First-principles data

compound & symmetry & functional & remark & result \\
\hline
Cl6 Li1 Sr1 Tm1 & P-31c & r2SCAN+rVV10 & 4f levels left out & calculated least direct gap 5.95 eV \\
Br1 I2 Zr1 & Ama2 & hybrid DFT (HSE06) & - & calculated least direct gap 0.84 eV \\
PbN2Br2 & C2/m & hybrid DFT (HSE06) & - & calculated least direct gap 4.01 eV; calculated band gap with spin-orbit coupling 3.09 eV; calculated least direct gap with spin-orbit coupling 3.42 eV \\
Mg1 Ni4 O9 & P2/c & hybrid DFT (HSE06) & - & calculated least direct gap 1.77 eV \\
F6 In1 Ti1 Zn1 & C2/c & r2SCAN+U & - & calculated least direct gap 2.05 eV \\
K1 Pm1 Se2 & R-3m & r2SCAN+rVV10 & 4f levels left out & calculated least direct gap 2.78 eV \\
Bi3 Br2 O4 Rb1 & Amm2 & hybrid DFT (HSE06) & - & calculated least direct gap 3.63 eV; calculated band gap with spin-orbit coupling 2.86 eV; calculated least direct gap with spin-orbit coupling 3.26 eV \\
K1 Na2 O2 P1 S2 & C2 & hybrid DFT (HSE06) & - & calculated least direct gap 5.07 eV; calculated band gap with spin-orbit coupling 4.63 eV \\